Relaxed structures from a DFT study of Mn on Si's site at the 30° Shockley partial in Si (Fd-3m)

They can include metastable forms and reference structures, such as a clean host or a free molecule. Learned potentials proposed many of the starting structures, and made any amorphous part.

The defect in the dipole's cell (MnSi575, net moment 3 μB), relaxed in r2SCAN:
576
Lattice="20.5541 -18.8822 0.9265 19.5229 18.8822 -0.7957 0 0 15.3992" pbc="T T T"
Si 11.988 6.649 -0.265
Si 12.003 9.029 -0.306
Si 27.559 9.824 -0.272
Si 16.502 5.888 -0.15
Si 25.381 6.669 -0.178
Si 25.356 9.018 -0.189
Si 14.24 9.811 -0.195
Si 14.261 12.179 -0.177
Si 16.552 3.531 -0.086
Si 23.226 3.528 -0.073
Si 23.172 5.88 -0.126
Si 18.727 6.666 -0.123
Si 18.708 9.023 -0.137
Si 20.931 9.806 -0.135
Si 20.939 12.163 -0.105
Si 23.158 12.948 -0.133
Si 16.503 12.954 -0.114
Si 23.192 15.305 -0.065
Si 21.019 2.738 -0.047
Si 16.56 15.314 -0.041
Si 18.802 16.108 -0.016
Si 12.378 -0.411 0.138
Si 18.914 -0.4 0.079
Si 14.55 0.39 0.064
Si 21.119 0.384 0.061
Si 12.419 -2.778 0.26
Si 25.759 -2.748 0.255
Si 28.091 -6.66 0.41
Si 10.283 -6.035 0.429
Si 10.281 -3.727 0.432
Si 30.33 -3.443 0.447
Si 30.326 -5.835 0.508
Si 8.044 -6.727 0.551
Si 5.875 -2.773 0.67
Si 32.601 -2.715 0.83
Si 5.951 -0.392 0.851
Si 3.786 0.41 0.944
Si 39.551 -0.406 1.067
Si 37.361 0.399 1.119
Si 4.064 2.766 1.169
Si 32.821 -0.374 1.281
Si 6.332 3.531 1.25
Si 6.376 5.896 1.329
Si 33.114 3.608 1.43
Si 33.131 5.947 1.474
Si 8.627 6.648 1.526
Si 30.906 2.874 1.65
Si 28.698 6.716 1.604
Si 28.677 9.054 1.622
Si 10.878 9.841 1.587
Si 9.185 -0.624 1.716
Si 10.952 2.693 1.684
Si 13.139 5.879 1.684
Si 26.503 5.894 1.735
Si 15.363 9.03 1.741
Si 24.252 9.798 1.748
Si 13.176 3.516 1.764
Si 26.548 3.541 1.786
Si 19.844 5.879 1.811
Si 15.37 6.667 1.76
Si 22.06 6.662 1.8
Si 22.037 9.016 1.787
Si 17.594 9.81 1.786
Si 24.252 12.147 1.774
Si 17.608 12.17 1.814
Si 19.837 12.954 1.829
Si 28.83 -0.379 1.943
Si 24.479 0.388 1.939
Si 17.68 2.744 1.861
Si 24.35 2.742 1.852
Si 19.898 3.524 1.868
Si 19.887 15.312 1.901
Si 22.112 16.108 1.884
Si 15.595 -0.398 2.037
Si 22.273 -0.403 1.977
Si 11.246 0.367 2.036
Si 17.8 0.393 1.999
Si 17.964 -16.114 2.093
Si 20.189 -15.318 2.077
Si 20.237 -12.96 2.147
Si 20.176 -3.535 2.108
Si 15.721 -2.752 2.119
Si 22.395 -2.756 2.119
Si 15.819 -12.156 2.197
Si 22.467 -12.176 2.176
Si 15.814 -9.807 2.215
Si 22.482 -9.817 2.207
Si 18.031 -9.025 2.172
Si 18.012 -6.672 2.17
Si 24.708 -6.678 2.229
Si 13.564 -5.904 2.232
Si 20.23 -5.89 2.164
Si 13.523 -3.551 2.185
Si 26.903 -3.528 2.222
Si 11.372 -9.065 2.332
Si 24.716 -9.04 2.263
Si 26.941 -5.891 2.307
Si 9.168 -2.885 2.325
Si 29.127 -2.705 2.302
Si 30.89 0.614 2.262
Si 29.201 -9.852 2.414
Si 11.369 -6.727 2.363
Si 31.452 -6.658 2.467
Si 6.94 -5.957 2.497
Si 6.959 -3.618 2.545
Si 33.702 -5.904 2.664
Si 33.745 -3.539 2.738
Si 7.256 0.365 2.699
Si 36.014 -2.772 2.817
Si 2.716 -0.405 2.861
Si 0.525 0.401 2.912
Si 36.29 -0.417 3.037
Si 34.125 0.383 3.129
Si 7.479 2.706 3.156
Si 34.198 2.764 3.305
Si 32.023 6.715 3.418
Si 9.749 3.433 3.54
Si 29.79 3.715 3.541
Si 9.756 5.825 3.483
Si 29.784 6.023 3.54
Si 11.997 9.031 3.537
Si 11.991 6.649 3.582
Si 27.579 9.809 3.58
Si 14.319 2.736 3.729
Si 27.652 2.767 3.713
Si 16.496 5.883 3.702
Si 23.182 5.88 3.722
Si 18.723 6.664 3.728
Si 25.392 6.672 3.669
Si 18.709 9.022 3.712
Si 25.366 9.022 3.662
Si 14.235 9.815 3.653
Si 20.932 9.807 3.715
Si 14.255 12.184 3.677
Si 20.945 12.165 3.743
Si 16.497 12.956 3.742
Si 23.167 12.951 3.715
Si 27.696 0.399 3.84
Si 21.027 2.739 3.801
Si 16.545 3.525 3.767
Si 23.235 3.525 3.775
Si 16.548 15.316 3.818
Si 23.214 15.309 3.78
Si 18.788 16.109 3.84
Si 18.954 -0.392 3.915
Si 25.524 -0.402 3.913
Si 14.438 0.386 3.947
Si 21.161 0.385 3.899
Si 21.274 -16.113 3.996
Si 16.881 -15.313 4.042
Si 23.516 -15.32 4.029
Si 16.842 -3.535 4.043
Si 19.05 -2.745 4.017
Si 12.225 -0.429 4.046
Si 16.914 -12.957 4.105
Si 23.574 -12.958 4.105
Si 19.133 -12.17 4.079
Si 19.128 -9.814 4.097
Si 14.678 -9.026 4.134
Si 21.351 -9.03 4.128
Si 14.682 -6.678 4.144
Si 21.345 -6.675 4.099
Si 16.891 -5.885 4.09
Si 23.573 -5.901 4.137
Si 23.524 -3.545 4.067
Si 12.413 -2.775 4.118
Si 25.744 -2.749 4.108
Si 25.817 -12.186 4.174
Si 12.483 -9.835 4.227
Si 25.84 -9.82 4.203
Si 28.085 -9.039 4.313
Si 28.093 -6.66 4.258
Si 10.241 -5.915 4.287
Si 10.223 -3.554 4.296
Si 30.345 -3.452 4.29
Si 8.043 -6.726 4.404
Si 30.332 -5.841 4.354
Si 5.917 -2.791 4.512
Si 6.131 -0.429 4.637
Si 32.629 -2.734 4.66
Si 3.924 0.393 4.746
Si 30.934 0.61 4.718
Si 32.986 -0.403 5.028
Si 39.492 -0.404 4.958
Si 37.298 0.398 5.021
Si 4.085 2.757 5.008
Si 6.348 3.52 5.082
Si 6.389 5.888 5.169
Si 33.13 3.611 5.251
Si 33.136 5.948 5.319
Si 30.931 2.862 5.371
Si 8.635 6.646 5.37
Si 10.881 9.844 5.434
Si 10.923 2.681 5.548
Si 13.129 5.869 5.537
Si 28.695 6.72 5.504
Si 28.683 9.057 5.502
Si 13.159 3.501 5.617
Si 26.541 3.543 5.638
Si 26.498 5.896 5.593
Si 15.363 6.66 5.61
Si 22.062 6.662 5.646
Si 15.359 9.024 5.587
Si 22.037 9.015 5.635
Si 17.592 9.805 5.633
Si 24.252 9.796 5.598
Si 24.248 12.145 5.628
Si 28.987 -0.36 5.693
Si 17.685 2.743 5.709
Si 24.344 2.741 5.71
Si 19.901 3.525 5.715
Si 19.846 5.879 5.658
Si 17.612 12.165 5.66
Si 19.841 12.953 5.676
Si 19.895 15.311 5.744
Si 22.122 16.109 5.723
Si 15.63 -0.4 5.844
Si 17.828 0.391 5.823
Si 24.442 0.386 5.834
Si 20.18 -15.315 5.934
Si 22.246 -0.409 5.857
Si 17.953 -16.114 5.953
Si 20.23 -12.956 6.002
Si 15.82 -12.153 6.042
Si 22.46 -12.172 6.039
Si 15.769 -9.805 6.045
Si 22.481 -9.811 6.041
Si 17.964 -9.018 5.988
Si 17.993 -6.668 6.016
Si 20.211 -5.887 6.007
Si 13.531 -3.556 6.036
Si 20.165 -3.53 5.955
Si 15.728 -2.754 5.964
Si 22.388 -2.765 5.974
Si 11.089 0.348 5.986
Si 24.714 -9.033 6.126
Si 24.715 -6.672 6.077
Si 13.571 -5.908 6.077
Si 26.918 -3.514 6.067
Si 29.155 -2.692 6.137
Si 11.382 -9.068 6.167
Si 11.375 -6.731 6.167
Si 26.95 -5.881 6.154
Si 29.21 -9.853 6.259
Si 31.448 -6.655 6.321
Si 9.142 -2.874 6.303
Si 6.934 -5.96 6.352
Si 6.942 -3.622 6.423
Si 33.694 -5.897 6.522
Si 33.732 -3.528 6.604
Si 35.995 -2.762 6.678
Si 2.777 -0.402 6.658
Si 0.585 0.404 6.721
Si 7.091 0.395 6.652
Si 36.154 -0.398 6.934
Si 9.141 -0.622 6.96
Si 33.945 0.421 7.042
Si 7.449 2.724 7.026
Si 34.158 2.784 7.163
Si 9.749 5.83 7.337
Si 32.028 6.716 7.267
Si 9.734 3.442 7.396
Si 29.849 3.542 7.378
Si 29.829 5.904 7.383
Si 11.987 6.65 7.432
Si 11.998 9.03 7.386
Si 27.564 9.824 7.431
Si 25.382 6.668 7.522
Si 25.36 9.018 7.513
Si 14.237 9.811 7.5
Si 14.261 12.179 7.521
Si 27.849 0.415 7.633
Si 14.331 2.736 7.575
Si 27.659 2.761 7.556
Si 16.551 3.531 7.615
Si 23.226 3.526 7.627
Si 16.501 5.888 7.55
Si 23.172 5.88 7.574
Si 18.727 6.666 7.577
Si 18.708 9.023 7.562
Si 20.931 9.806 7.565
Si 20.939 12.163 7.594
Si 23.158 12.95 7.567
Si 16.503 12.954 7.585
Si 23.192 15.307 7.634
Si 25.634 -0.402 7.732
Si 21.019 2.736 7.653
Si 16.56 15.314 7.658
Si 18.802 16.11 7.682
Si 21.29 -16.108 7.839
Si 12.379 -0.411 7.838
Si 18.914 -0.401 7.78
Si 14.551 0.389 7.766
Si 21.119 0.381 7.761
Si 16.86 -15.314 7.895
Si 23.532 -15.32 7.866
Si 19.13 -12.149 7.926
Si 19.069 -9.786 7.874
Si 21.333 -6.654 7.925
Si 16.887 -5.89 7.948
Si 23.529 -3.55 7.917
Si 16.836 -3.537 7.899
Si 19.046 -2.756 7.876
Si 16.909 -12.955 7.955
Si 23.587 -12.96 7.953
Si 25.831 -12.193 8.015
Si 14.7 -9.032 8.004
Si 14.676 -6.682 8.001
Si 23.578 -5.921 7.991
Si 12.42 -2.779 7.962
Si 25.758 -2.755 7.955
Si 12.487 -9.819 8.089
Si 25.859 -9.825 8.051
Mn 21.353 -9.078 8.065
Si 28.092 -6.66 8.109
Si 10.285 -6.036 8.13
Si 10.282 -3.727 8.133
Si 30.331 -3.443 8.146
Si 28.095 -9.041 8.157
Si 30.326 -5.835 8.207
Si 8.046 -6.727 8.252
Si 5.876 -2.773 8.37
Si 32.601 -2.715 8.53
Si 5.952 -0.392 8.55
Si 3.788 0.411 8.642
Si 39.552 -0.404 8.766
Si 37.363 0.405 8.817
Si 4.066 2.765 8.868
Si 6.335 3.53 8.949
Si 32.822 -0.374 8.981
Si 6.383 5.894 9.029
Si 33.116 3.61 9.13
Si 33.134 5.949 9.174
Si 8.632 6.649 9.225
Si 30.907 2.875 9.35
Si 28.699 6.716 9.305
Si 28.684 9.054 9.327
Si 10.884 9.842 9.284
Si 9.185 -0.625 9.415
Si 10.951 2.694 9.383
Si 13.138 5.88 9.383
Si 26.504 5.894 9.435
Si 15.36 9.03 9.439
Si 24.252 9.798 9.448
Si 13.174 3.517 9.463
Si 26.548 3.54 9.487
Si 19.843 5.878 9.511
Si 15.369 6.668 9.46
Si 22.06 6.662 9.5
Si 22.037 9.015 9.486
Si 17.591 9.81 9.484
Si 24.252 12.148 9.473
Si 17.608 12.17 9.513
Si 19.837 12.954 9.528
Si 28.832 -0.377 9.643
Si 24.478 0.385 9.639
Si 17.68 2.742 9.562
Si 24.35 2.74 9.551
Si 19.898 3.523 9.567
Si 19.887 15.312 9.6
Si 22.111 16.109 9.583
Si 15.595 -0.4 9.739
Si 22.273 -0.408 9.676
Si 11.246 0.368 9.736
Si 17.801 0.388 9.702
Si 17.969 -16.106 9.791
Si 20.193 -15.299 9.773
Si 20.251 -12.935 9.84
Si 20.179 -3.543 9.808
Si 15.723 -2.754 9.824
Si 22.396 -2.763 9.819
Si 15.823 -12.154 9.896
Si 22.492 -12.172 9.887
Si 15.82 -9.806 9.918
Si 18.042 -9.026 9.863
Si 18.009 -6.675 9.869
Si 24.72 -6.688 9.935
Si 13.567 -5.905 9.936
Si 20.231 -5.908 9.869
Si 13.524 -3.552 9.888
Si 26.907 -3.527 9.922
Si 22.616 -9.818 9.955
Si 11.383 -9.065 10.043
Si 24.805 -9.047 10.006
Si 26.947 -5.889 10.008
Si 9.168 -2.885 10.024
Si 29.13 -2.703 10.002
Si 30.892 0.616 9.961
Si 29.211 -9.851 10.113
Si 11.372 -6.727 10.066
Si 31.454 -6.657 10.166
Si 6.94 -5.957 10.197
Si 6.96 -3.618 10.244
Si 33.703 -5.903 10.363
Si 33.747 -3.538 10.437
Si 7.257 0.365 10.399
Si 36.015 -2.77 10.516
Si 2.715 -0.403 10.561
Si 0.525 0.406 10.61
Si 36.292 -0.414 10.736
Si 34.127 0.386 10.829
Si 7.479 2.705 10.856
Si 34.201 2.767 11.004
Si 32.027 6.717 11.119
Si 9.749 3.433 11.24
Si 29.792 3.717 11.241
Si 9.757 5.825 11.184
Si 29.787 6.025 11.24
Si 11.998 9.031 11.239
Si 11.991 6.65 11.282
Si 27.579 9.809 11.28
Si 14.318 2.736 11.429
Si 27.654 2.768 11.413
Si 16.495 5.883 11.401
Si 23.182 5.879 11.421
Si 18.721 6.664 11.427
Si 25.392 6.672 11.369
Si 18.706 9.022 11.411
Si 25.366 9.022 11.361
Si 14.235 9.815 11.353
Si 20.929 9.807 11.414
Si 14.255 12.185 11.377
Si 20.944 12.165 11.441
Si 16.497 12.957 11.441
Si 23.166 12.951 11.414
Si 27.697 0.401 11.54
Si 21.027 2.738 11.5
Si 16.544 3.525 11.467
Si 23.235 3.525 11.474
Si 16.548 15.317 11.517
Si 23.213 15.31 11.478
Si 18.788 16.11 11.539
Si 18.957 -0.4 11.615
Si 25.526 -0.401 11.614
Si 14.438 0.386 11.647
Si 21.162 0.384 11.598
Si 21.276 -16.107 11.692
Si 16.885 -15.31 11.74
Si 23.524 -15.328 11.731
Si 16.847 -3.541 11.747
Si 19.056 -2.756 11.724
Si 12.225 -0.429 11.745
Si 16.921 -12.953 11.803
Si 23.587 -12.973 11.809
Si 19.142 -12.166 11.776
Si 19.164 -9.811 11.784
Si 21.397 -9.042 11.819
Si 14.69 -6.68 11.849
Si 21.359 -6.687 11.801
Si 16.9 -5.893 11.797
Si 23.582 -5.902 11.836
Si 23.528 -3.546 11.768
Si 12.413 -2.774 11.819
Si 25.747 -2.748 11.808
Si 25.829 -12.189 11.875
Si 12.505 -9.834 11.937
Si 25.906 -9.823 11.93
Si 14.71 -9.028 11.854
Si 28.127 -9.04 12.03
Si 28.102 -6.66 11.961
Si 10.242 -5.915 11.988
Si 10.223 -3.554 11.997
Si 30.348 -3.45 11.99
Si 8.043 -6.726 12.104
Si 30.337 -5.838 12.054
Si 5.917 -2.792 12.211
Si 6.132 -0.431 12.337
Si 32.632 -2.731 12.359
Si 3.925 0.389 12.448
Si 30.936 0.612 12.417
Si 32.988 -0.401 12.727
Si 39.492 -0.403 12.655
Si 37.299 0.4 12.721
Si 4.088 2.751 12.712
Si 6.35 3.517 12.785
Si 6.392 5.884 12.872
Si 33.134 3.614 12.95
Si 33.141 5.951 13.019
Si 30.934 2.865 13.071
Si 8.638 6.645 13.073
Si 10.893 9.843 13.144
Si 10.922 2.681 13.248
Si 13.128 5.869 13.237
Si 28.695 6.721 13.203
Si 28.684 9.057 13.2
Si 13.159 3.502 13.317
Si 26.542 3.545 13.337
Si 26.499 5.898 13.292
Si 15.362 6.661 13.31
Si 22.062 6.662 13.345
Si 15.358 9.024 13.288
Si 22.035 9.015 13.334
Si 17.591 9.805 13.333
Si 24.249 9.796 13.296
Si 24.247 12.145 13.327
Si 28.989 -0.358 13.393
Si 17.685 2.742 13.407
Si 24.345 2.743 13.41
Si 19.901 3.524 13.414
Si 19.845 5.879 13.357
Si 17.611 12.165 13.359
Si 19.841 12.952 13.375
Si 19.894 15.31 13.443
Si 22.122 16.107 13.424
Si 15.631 -0.401 13.543
Si 17.828 0.389 13.521
Si 24.444 0.389 13.534
Si 20.184 -15.314 13.633
Si 22.248 -0.405 13.556
Si 17.955 -16.113 13.651
Si 20.238 -12.956 13.698
Si 15.828 -12.153 13.741
Si 22.47 -12.172 13.726
Si 18.048 -9.026 13.717
Si 18.016 -6.674 13.722
Si 20.234 -5.895 13.715
Si 13.532 -3.556 13.736
Si 20.176 -3.54 13.662
Si 15.729 -2.755 13.664
Si 22.392 -2.757 13.672
Si 11.088 0.349 13.686
Si 15.828 -9.804 13.765
Si 22.493 -9.813 13.761
Si 24.73 -9.035 13.811
Si 24.72 -6.672 13.778
Si 13.573 -5.909 13.778
Si 26.921 -3.512 13.767
Si 29.156 -2.69 13.837
Si 11.384 -9.068 13.866
Si 11.376 -6.732 13.866
Si 26.954 -5.88 13.853
Si 29.228 -9.854 13.976
Si 31.451 -6.655 14.023
Si 9.14 -2.873 14.002
Si 6.933 -5.959 14.051
Si 6.941 -3.622 14.123
Si 33.695 -5.896 14.223
Si 33.733 -3.528 14.304
Si 35.995 -2.763 14.377
Si 2.777 -0.406 14.359
Si 0.585 0.401 14.42
Si 7.09 0.394 14.353
Si 36.154 -0.399 14.633
Si 9.14 -0.621 14.66
Si 33.946 0.422 14.742
Si 7.45 2.722 14.729
Si 34.159 2.784 14.862
Si 9.749 5.829 15.04
Si 32.029 6.716 14.965
Si 9.734 3.441 15.098
Si 29.851 3.544 15.077
Si 29.83 5.905 15.082
Si 27.85 0.418 15.332
Si 14.332 2.737 15.274
Si 27.66 2.764 15.255
Si 25.637 -0.397 15.432
Si 21.289 -16.113 15.537
Si 16.862 -15.315 15.595
Si 23.53 -15.322 15.567
Si 23.582 -12.962 15.647
Si 19.132 -12.172 15.63
Si 19.145 -9.814 15.647
Si 21.355 -6.675 15.65
Si 16.892 -5.893 15.646
Si 16.839 -3.538 15.597
Si 23.533 -3.538 15.615
Si 19.048 -2.752 15.573
Si 16.909 -12.957 15.656
Si 25.825 -12.193 15.715
Si 25.847 -9.824 15.748
Si 14.706 -9.033 15.699
Si 21.37 -9.032 15.677
Si 14.68 -6.683 15.699
Si 23.582 -5.895 15.684
Si 12.491 -9.819 15.784
Si 28.088 -9.041 15.86
